Simulation summary

When a BiSbS3(101) slab (Pnma) is calculated with r2SCAN+D4, the surface energy γ is 0.30 J/m².
We ran r2SCAN on an AlLaSi2(10-11) slab (P-3m1) and found that its surface energy γ is 0.86 J/m².
We ran r2SCAN on a Cr2MgS4(311) slab (Fd-3m) (remark: may be polar) and found that its surface energy γ is 0.96 J/m².
When a PdHfGe(101) slab (Pnma) is calculated with r2SCAN, the surface energy γ is 2.04 J/m².
We ran r2SCAN+rVV10 on an Y2CS(10-14) slab (R-3m) and found that its surface energy γ is 1.07 J/m².
We ran r2SCAN on a Sn4Cu4Pr3(001) slab (Immm) and found that its surface energy γ is 1.20 J/m².
We ran r2SCAN on a W(211) slab (Pm-3n) and found that its surface energy γ is 3.81 J/m². In experiments on W (Im-3m), the mean surface energy is 2.9 J/m².
We ran r2SCAN+rVV10 on an YCsI4(13-1) slab (C2/c) and found that its surface energy γ is 0.16 J/m².
When a Zn3RhBa(101) slab (Imma) is calculated with r2SCAN+rVV10 (remark: perhaps lowered by a distortion), the surface energy γ is 0.96 J/m².
We ran r2SCAN on a CuLi2Ge2(01-15) slab (R-3m) and found that its surface energy γ is 0.37 J/m².
When the (010) surface of HfSn7O16 (Immm) is calculated with r2SCAN, the surface energy γ is 1.32 J/m².
When an AlGeP(312) slab (Imm2) is calculated with r2SCAN+rVV10, the surface energy γ is 1.17 J/m².
When the (107) surface of La3Rh4P4 (Immm) is calculated with r2SCAN, the surface energy γ is 1.07 J/m².
We ran r2SCAN on a TiMgTm2O6(111) slab (P21/c) and found that its surface energy γ is 1.41 J/m².
When the (010) surface of Zr2ZnN (Cmcm) is calculated with PBEsol, the surface energy γ is 1.71 J/m².
When an Al2CuAgO4(11-20) slab (P-6m2) is calculated with r2SCAN, the surface energy γ is 1.45 J/m².
We ran r2SCAN on an AgScGe(10-10) slab (P-62m) and found that its surface energy γ is 1.47 J/m².
When an In5P3Te3(71-2) slab (Cm) is calculated with r2SCAN+rVV10, the surface energy γ is 0.64 J/m².
When an ErNaCl4(010) slab (P2/c) is calculated with r2SCAN, the surface energy γ is 0.17 J/m².
We ran r2SCAN on the (112) surface of CuAuSn (I4/mmm) and found that its surface energy γ is 0.76 J/m².
When a PtCa2N2(100) slab (Immm) is calculated with r2SCAN, the surface energy γ is 1.08 J/m².
When an In2CuAsTe2(001) slab (I-4m2) is calculated with r2SCAN+rVV10 (remark: may be polar), the surface energy γ is 0.99 J/m².
We ran r2SCAN+rVV10 on the (11-1) surface of Cu2CdSnTe2Se2 (C2) (remark: may be polar) and found that its surface energy γ is 0.52 J/m².
When a Nb5ZrC5(20-1) slab (C2/m) is calculated with r2SCAN, the surface energy γ is 1.93 J/m².